Simulation summary

P-type transport in orthorhombic Ag₃AsS₄ (Pmn2₁) was studied in HSE06+SOC, where its (S²σ/τ)_max at room temperature equals 10 ×10¹⁰ W/(m K² s), its (S²σ/τ)_max at T = 600 K equals 27 ×10¹⁰ W/(m K² s) and its (S²σ/τ)_max at T = 900 K equals 37 ×10¹⁰ W/(m K² s).